Rh9Sc2La(1 0 0) surface [C2/m, No. 12], slab thickness = 8.4 Å by HSE06 hybrid DFT => calculated band gap 0.0 eV
CuC4N2H4Cl2, zinc dopant on a copper site (Zn_Cu) in a sheet, site fraction 1/4 by HSE06 hybrid DFT => ionization potential 6.9 eV
Hf2Ti2C3N [R-3m], neutral Hf vacancy, 32-atom cell, from the pure elements by HSE06 hybrid DFT (remark: doubtful: it includes the strain energy of another functional's geometry) => formation energy 9.1 eV
RhHfAs [Pnma, No. 62] by r2SCAN meta-GGA => lattice constant a 6.576 Å, lattice constant b 3.900 Å, lattice constant c 7.566 Å
Ca2Zn3GaGe4 [C222], Cd substituting for Zn (4-fold site), 1 in 9 by GGA-PBEsol (remark: doubtful: it relaxed to a cell whose proportions differ from the given one's by over 8%) => density of states within about 0.4 eV of the Fermi level 0.244 states/eV per atom
InY2N(0 0 1) surface [Cmcm, No. 63], slab thickness = 9.6 Å by HSE06 hybrid DFT => calculated band gap 0.0 eV
AgS2 [P2/c, No. 13], neutral vacant silver site (Va_Ag) (site 1 of 2), 24 atoms/cell by HSE06 hybrid DFT => calculated gap between filled and empty levels 0.000 eV
ordered In0.5Ga0.375Al0.125Sb [Pm, No. 6], mercury dopant on a gallium site (Hg_Ga) (site 1 of 3), site fraction 1/6 by HSE06 hybrid DFT (remark: doubtful: it includes the strain energy of another functional's geometry) => substitution energy 0.9 eV